According to r2SCAN, TiSi3O8 (space group Immm) has a m_h* (harmonic average over directions) of 1.442 m_0 and a mixing enthalpy with respect to P42/mnm TiO₂ and P42/mnm SiO₂ of 76.09 meV/atom.

At the PBE+D3(BJ) level, Sn₂HfS₅Se (space group Cm) shows a m_h* (harmonic average over directions) of 0.476 m_0.

According to PBEsol, SnGeSi₄O₁₂ (space group C2) (remark: doubtful) has a m_h* (harmonic average over directions) of 3.736 m_0.

According to LDA, Al2InGaSb4 (space group P-42m) (remark: doubtful: the gap is so narrow that the bands may be inverted) has a m_h* (harmonic average over directions) of 0.064 m_0.

According to PBEsol+D3, a sheet of Sn3Se2S4 (space group P-1) (2 layers) (remark: doubtful) has a m_h* (harmonic average over directions) of 0.449 m_0.

At the PW91 level, TiHfLa₂O₇ (space group Imma) (remark: doubtful) shows a m_h* (harmonic average over directions) of 0.740 m_0.

At the vdW-DF-C09 level, SnTiCa₂O₆ (space group P4/mmm) (remark: doubtful) shows a m_h* (harmonic average over directions) of 1.141 m_0.

At the RPBE level, SnBi₂K₂S₆ (space group P3̄1m) (remark: doubtful) shows a m_h* (harmonic average over directions) of 0.736 m_0.

According to r2SCAN, Si2GeO6 (space group C222) (remark: doubtful) has a m_h* (harmonic average over directions) of 2.981 m_0.

According to PBE+D3(BJ), barium tetrafluorostannate (BaSnF₄) (space group P4/nmm) (remark: doubtful) has a m_h* (harmonic average over directions) of 2.202 m_0.

According to PBEsol, InAlSc₆N₈ (space group Pmm2) has a m_h* (harmonic average over directions) of 0.459 m_0 and a mixing enthalpy with respect to Pmmm Sc₃InN₄ and Pmmm Sc₃AlN₄ of -1.995 meV/atom.

At the LDA level, Al₂CS (space group R3m) shows a m_h* (harmonic average over directions) of 0.501 m_0.

According to PBE+D3, BiAsS2I2 (space group Pmc21) has a m_h* (harmonic average over directions) of 0.606 m_0.

According to RPBE, LaCsNF (space group R3m) (remark: doubtful) has a m_h* (harmonic average over directions) of 2.814 m_0.

At the LAK level, a 2D sheet of B₂CSe (space group R3m) (3L) shows a m_h* (harmonic average over directions) of 0.243 m_0.

According to LDA, a 2D sheet of ZnSnTe₂ (space group R3m) (2L) has a m_h* (harmonic average over directions) of 0.171 m_0.

At the PBEsol level, a 2D sheet of Ga₇InSe₈ shows a m_h* (harmonic average over directions) of 3.243 m_0.

At the r2SCAN level, PbSbAsO₆ (space group P3̄1c) shows a m_h* (harmonic average over directions) of 0.649 m_0.

At the PBE level, InGaZnO4 (space group Cm) (remark: doubtful) shows a m_h* (harmonic average over directions) of 1.071 m_0.

At the PBEsol level, SnGe₂O₆ (space group C2/c) shows a m_h* (harmonic average over directions) of 2.759 m_0.

According to r2SCAN, Pb₆S₅Se (space group C2/m) (remark: doubtful) has a m_h* (harmonic average over directions) of 0.128 m_0.

At the PBEsol level, NbScLi₃NaN₄ (space group Pm) (remark: doubtful) shows a m_h* (harmonic average over directions) of 0.660 m_0.

According to PBEsol, AlTaO4 (space group Cmmm) has a m_h* (harmonic average over directions) of 1.640 m_0.

At the PBE level, GaInTe₅ (space group I4̄) shows a m_h* (harmonic average over directions) of 0.303 m_0.

According to r2SCAN+D3(BJ), TiHf₃S₈ (space group P2/m) has a m_h* (harmonic average over directions) of 0.727 m_0.

At the PBE level, Na₁₂O₄BrClI₂ (space group I4/mmm) shows a m_h* (harmonic average over directions) of 1.439 m_0 and a mixing enthalpy with respect to P4/mmm Na₆O₂BrI and P4/mmm Na₆O₂ClI of 0.268 meV/atom.

According to PBE+D3(BJ), Bi₂SeSCl₂ (space group Pmc2₁) has a m_h* (harmonic average over directions) of 0.839 m_0.

According to mBJ, potassium hexafluoropalladate(IV) (K₂PdF₆) (space group Fm3̄m) (remark: doubtful) has a m_h* (harmonic average over directions) of 8.617 m_0.

At the rSCAN level, Ti4PdPt3Sn3Si (space group R3m) shows a m_h* (harmonic average over directions) of 0.742 m_0 and a mixing enthalpy with respect to P4̄3m Ti₄PdPt₃Sn₄ and P4̄3m Ti₄PdPt₃Si₄ of 15.54 meV/atom.

According to LDA (VWN), a 2D sheet of CdI2-type platinum dioxide (thickness 1 layer) (remark: doubtful) has a m_h* (harmonic average over directions) of 2.783 m_0.

According to PBEsol, Sc5Al3N8 (space group Cmm2) has a m_h* (harmonic average over directions) of 0.407 m_0.

At the PBE+D3 level, Al₃In₂As₃P₂ (space group Imm2) shows a m_h* (harmonic average over directions) of 0.366 m_0.